First-principles data

1. Ag1 N2 O6 (P2₁/c): HSE06 high-frequency dielectric constant ε_∞ 3.81, index of refraction (n) 1.95, birefringence 0.335, normal-incidence reflectance below the band gap 0.104, high-frequency polarizability α_∞ 12.6 Å³ per formula unit
2. Cd3 S4 Zn1 (P4̄3m): r2SCAN static relative permittivity 9.1